DFT results

| formula | symmetry | case | method | remark | result | experiment |
|---|---|---|---|---|---|---|
| rock salt ZnO | - | - | SevenNet-0 (machine-learned potential) | - | formation energy per atom -1.34 eV/atom | ZnO (P63mc): formation enthalpy = -348 kJ/mol, or -1.8 eV/atom (298 K) |
| B2NP | P3m1 | - | SevenNet-l3i5 (machine-learned potential) | doubtful: it relaxed to a cell whose proportions differ from the given one's by over 8% | mean atomic volume 8.1 Å³/atom | - |
| gamma-InSe | R3m, rhombohedral | - | DFT-LDA | - | mean atomic volume 28.2 Å³/atom | - |
| AgInBi2 | P-6m2, hexagonal | - | MACE-MPA-0 (machine-learned potential) | - | frequency of the lowest Γ-point optical mode (negative values denote imaginary frequencies) 33.26 cm^-1 | - |
| xenotime YPO4 | I41/amd, tetragonal | +4.5% shear deformation between [100] and [001] | r2SCAN meta-GGA | - | average nearest-neighbour interatomic distance 1.663 angstrom; minimum first-shell coordination distance d_min of P 1.538 angstrom; largest P–ligand distance in the first coordination shell 1.544 angstrom | - |
| Pb4SnS3Te2 | I4mm, tetragonal | - | r2SCAN meta-GGA | - | mean atomic volume 29.7 Å³/atom | - |
| ordered HfS0.5Se1.5 | P-3m1, trigonal | ordered P-3m1 structure with 25% unlike-atom pairs | PET-MAD-S 1.6+D3(BJ) (machine-learned potential) | - | modulus of rigidity (Hill average) 23.00 GPa; Hill Young's modulus EH 56.45 GPa; max. Γ phonon freq. (computed cell) 301.2 cm^-1; total-energy difference E − E(ordered P3m1) 0.023 meV per atom; isotropic Poisson ratio (VRH) 0.227 | - |
| YPb3 | Pm-3m, cubic | - | r²SCAN+rVV10 | - | average DOS within approximately ±0.2 eV of the Fermi level 0.555 states/eV per atom; ⟨vF⟩ 6.930 10⁵ m/s | - |
| InAlP2 | P3m1 | -2% biaxial strain in the (11-20) plane | DFT (PBEsol) | - | lattice parameter a 3.956 angstrom; lattice parameter c 6.454 angstrom; density 3.799 g/cm3; average nearest-neighbour interatomic distance 2.386 angstrom; minimum first-shell coordination distance d_min of Al 2.340 angstrom; largest Al–ligand distance in the first coordination shell 2.410 angstrom | - |
| MgP2TiTe6 | C2 | - | PBE+D3(BJ) | not the ground state | DOS at EF 0.558 states/eV per atom; spin polarisation in the vicinity of the Fermi level 47.89 %; largest on-site spin moment 0.455 Bohr magnetons | - |
| WSiC2 | P3m1 | +0.75% biaxial strain in the (0001) plane | PET-OMat-S (machine-learned potential) | - | mean atomic volume 11.9 Å³/atom | - |
| Mg2Zn2SeTe3 | Pm, monoclinic | biaxially strained by +3% in the (001) plane | DFT (PBEsol) | - | CBM effective mass 0.10 m_e | - |